Calculated properties

TlCl2 [I4_1/a] / r2SCAN+rVV10 / vibrational Helmholtz free energy at 50 K: 19 meV per atom / vibrational Helmholtz free energy at 100 K: 9 meV per atom / vibrational Helmholtz free energy at 200 K: -24 meV per atom / vibrational Helmholtz free energy at 298 K: -69 meV per atom / vibrational Helmholtz free energy at 600 K: -249 meV per atom / vibrational Helmholtz free energy at 1000 K: -548 meV per atom
WZ gallium arsenide / r2SCAN / vibrational Helmholtz free energy at 50 K: 33 meV per atom / vibrational Helmholtz free energy at 100 K: 30 meV per atom / vibrational Helmholtz free energy at 200 K: 12 meV per atom / vibrational Helmholtz free energy at 298 K: -17 meV per atom / vibrational Helmholtz free energy at 600 K: -147 meV per atom / vibrational Helmholtz free energy at 1000 K: -378 meV per atom
CsUCl4 [C2/c] / r2SCAN+U / vibrational Helmholtz free energy at 50 K: 22 meV per atom / vibrational Helmholtz free energy at 100 K: 15 meV per atom / vibrational Helmholtz free energy at 200 K: -13 meV per atom / vibrational Helmholtz free energy at 298 K: -52 meV per atom / vibrational Helmholtz free energy at 600 K: -215 meV per atom / vibrational Helmholtz free energy at 1000 K: -491 meV per atom
Ca2OsO6 [P4_2/mnm] / r2SCAN / vibrational Helmholtz free energy at 50 K: 67 meV per atom / vibrational Helmholtz free energy at 100 K: 65 meV per atom / vibrational Helmholtz free energy at 200 K: 55 meV per atom / vibrational Helmholtz free energy at 298 K: 38 meV per atom / vibrational Helmholtz free energy at 600 K: -51 meV per atom / vibrational Helmholtz free energy at 1000 K: -224 meV per atom
CsMnCl3·2H2O [Pcca] / r2SCAN+U / vibrational Helmholtz free energy at 50 K: 135 meV per atom / vibrational Helmholtz free energy at 100 K: 131 meV per atom / vibrational Helmholtz free energy at 200 K: 115 meV per atom / vibrational Helmholtz free energy at 298 K: 92 meV per atom / vibrational Helmholtz free energy at 600 K: -11 meV per atom / vibrational Helmholtz free energy at 1000 K: -196 meV per atom
Ba2CaPd3O6 [Fmmm] / r2SCAN / vibrational Helmholtz free energy at 50 K: 52 meV per atom / vibrational Helmholtz free energy at 100 K: 49 meV per atom / vibrational Helmholtz free energy at 200 K: 35 meV per atom / vibrational Helmholtz free energy at 298 K: 13 meV per atom / vibrational Helmholtz free energy at 600 K: -94 meV per atom / vibrational Helmholtz free energy at 1000 K: -292 meV per atom
barium diselenide [C2/c] / r2SCAN+rVV10 / vibrational Helmholtz free energy at 50 K: 18 meV per atom / vibrational Helmholtz free energy at 100 K: 11 meV per atom / vibrational Helmholtz free energy at 200 K: -19 meV per atom / vibrational Helmholtz free energy at 298 K: -60 meV per atom / vibrational Helmholtz free energy at 600 K: -231 meV per atom / vibrational Helmholtz free energy at 1000 K: -518 meV per atom
KCrP2S7 [C2] / r2SCAN / vibrational Helmholtz free energy at 50 K: 47 meV per atom / vibrational Helmholtz free energy at 100 K: 43 meV per atom / vibrational Helmholtz free energy at 200 K: 27 meV per atom / vibrational Helmholtz free energy at 298 K: 2 meV per atom / vibrational Helmholtz free energy at 600 K: -114 meV per atom / vibrational Helmholtz free energy at 1000 K: -326 meV per atom
low-temperature monoclinic barium bismuthate [P2_1/c] / r2SCAN / vibrational Helmholtz free energy at 50 K: 41 meV per atom / vibrational Helmholtz free energy at 100 K: 37 meV per atom / vibrational Helmholtz free energy at 200 K: 20 meV per atom / vibrational Helmholtz free energy at 298 K: -7 meV per atom / vibrational Helmholtz free energy at 600 K: -131 meV per atom / vibrational Helmholtz free energy at 1000 K: -353 meV per atom
Cu2CdSnSe3S [Cm] / r2SCAN / vibrational Helmholtz free energy at 50 K: 26 meV per atom / vibrational Helmholtz free energy at 100 K: 20 meV per atom / vibrational Helmholtz free energy at 200 K: -4 meV per atom / vibrational Helmholtz free energy at 298 K: -39 meV per atom / vibrational Helmholtz free energy at 600 K: -189 meV per atom / vibrational Helmholtz free energy at 1000 K: -449 meV per atom
TiRhSi [Pnma] / r2SCAN / vibrational Helmholtz free energy at 50 K: 44 meV per atom / vibrational Helmholtz free energy at 100 K: 42 meV per atom / vibrational Helmholtz free energy at 200 K: 29 meV per atom / vibrational Helmholtz free energy at 298 K: 7 meV per atom / vibrational Helmholtz free energy at 600 K: -102 meV per atom / vibrational Helmholtz free energy at 1000 K: -305 meV per atom
Er3NiGaS7 [P6_3] / r2SCAN / vibrational Helmholtz free energy at 50 K: 36 meV per atom / vibrational Helmholtz free energy at 100 K: 33 meV per atom / vibrational Helmholtz free energy at 200 K: 16 meV per atom / vibrational Helmholtz free energy at 298 K: -11 meV per atom / vibrational Helmholtz free energy at 600 K: -136 meV per atom / vibrational Helmholtz free energy at 1000 K: -361 meV per atom